DFT results

Within HSE, Rh on Ti's site in rutile TiO2 [P42/mnm] (remark: this charge state isn't settled) is found to have a nearest-neighbor Rh-O distance (charge state -3) of 1.99 Å and a Rh displacement from the ideal lattice site, charge state -3 of 0.00 Å.
Rh_{Zr} in HfZrO4 (HZO) [P21] (atomically ordered alloy) was studied in HSE, where its nearest-neighbor Rh-O distance (charge state +3) equals 1.93 Å, its Rh displacement from the ideal lattice site, charge state +3 equals 0.17 Å, its nearest-neighbor Rh-O distance (charge state +2) equals 1.82 Å, its Rh displacement from the ideal lattice site, charge state +2 equals 0.36 Å, its nearest-neighbor Rh-O distance (charge state +1) equals 1.80 Å and its Rh displacement from the ideal lattice site, charge state +1 equals 0.33 Å.
Within r²SCAN, Rh_{W} in WO3 (tungsten trioxide) [P21/c] is found to have a nearest-neighbor Rh-O distance (charge state +1) of 1.79 Å, a Rh displacement from the ideal lattice site, charge state +1 of 0.17 Å, a nearest-neighbor Rh-O distance (charge state 0) of 1.79 Å, a Rh displacement from the ideal lattice site, charge state 0 of 0.15 Å, a nearest-neighbor Rh-O distance (charge state -1) of 1.78 Å and a Rh displacement from the ideal lattice site, charge state -1 of 0.17 Å.